{"compound": "Ga₂Te₅", "space_group": "Cmc2₁", "system": "2D form, 2 layers", "method": "HISS", "remark": "doubtful", "ionisation energy [eV]": 5.31}
{"compound": "Ba₂Sr₂S₃O", "space_group": "I4/mmm", "method": "r²SCAN", "mean atomic volume [Å³ per atom]": 28.1}
{"compound": "ScIn₂Al₂N₅", "space_group": "Imm2", "system": "Cd_Al defect, 1 in 10", "method": "DD-RSH-CAM", "remark": "doubtful", "calculated largest spacing between adjacent energy levels near the Fermi level [eV]": 1.771}
{"compound": "MgCdHgZnS₄", "space_group": "I4̄", "method": "WC", "remark": "doubtful: it includes the strain energy of another functional's geometry", "formation enthalpy [eV per atom]": -0.77}
{"compound": "ScGeSe", "space_group": "P4/nmm", "method": "r²SCAN", "lattice parameter a [Å]": 3.694, "unit-cell parameter c [Å]": 8.625}
{"compound": "CuAl2-type Ta₂Ni", "space_group": "I4/mcm", "system": "Al_Ni defect, 1 in 8", "method": "r²SCAN", "lattice parameter a [Å]": 6.216, "unit-cell parameter c [Å]": 4.863, "average distance from the impurity site to the 10 nearest atoms [Å]": 2.643, "lattice volume change on a per-atom basis [%]": 1.287}
{"compound": "YWC₂", "space_group": "Pnma", "system": "S_C defect (next to 2 W), 1 in 16", "method": "HSEsol", "DOS near E_F (about ±0.4 eV) [states/eV per atom]": 0.243}
{"compound": "MoPt₅Cu₄", "space_group": "P4/mmm", "system": "(110) surface plane, 7.8 Å film", "method": "vdW-DF-cx", "DOS near E_F (about ±0.2 eV) [states/eV per atom]": 0.764}
{"compound": "LuFeNO", "space_group": "P4/mmm", "method": "vdW-DF", "remark": "doubtful: it includes the strain energy of another functional's geometry", "formation enthalpy [eV per atom]": -1.59}
{"compound": "Ca₂Rh₂Sb", "space_group": "C2/c", "system": "(100) surface plane, 19.2 Å film", "method": "r²SCAN", "DOS near E_F (about ±0.2 eV) [states/eV per atom]": 0.348}
{"compound": "HfSSe", "space_group": "Cm", "method": "rVV10", "formation enthalpy [eV per atom]": -1.48}
{"compound": "Pt₅Ni", "space_group": "Cmmm", "system": "(010) surface plane, 11.6 Å film", "method": "r²SCAN", "magnetic moment [Bohr magnetons per atom]": 0.35}